Calculated properties

We ran r2SCAN meta-GGA on tetragonal Ga2Pd2Sm (I4/mmm) (uniaxial ε_[100] = -2.4%, ε⊥ = 0) (remark: doubtful: the cells may be in different spin or electronic states, so their differences needn't come from the stated change) and found that its electronic density of states near the Fermi level (within about 0.2 eV) is 1.065 states/eV per atom, its spin polarization near the Fermi level is 48.36 % and its max. atomic spin moment ms is 5.350 μB.
We ran DFT (PBE) on hexagonal InAg2 (P63/mmc) (at a pressure of 5 GPa) and found that its electronic density of states near the Fermi level (within about 0.2 eV) is 0.232 states/eV per atom.
We ran revTPSS on hexagonal ReMoS2Se2 (P-6m2) and found that its electronic density of states near the Fermi level (within about 0.2 eV) is 0.397 states/eV per atom.
We ran DFT (PBE) on a freestanding sheet of SnHfZr2Te8 (under an in-plane biaxial strain of +1.6%) and found that its electronic density of states near the Fermi level (within about 0.2 eV) is 0.329 states/eV per atom, its strain-induced change in total energy is 3.920 meV per atom and its average in-plane stress (tensile positive) is 0.812 N/m.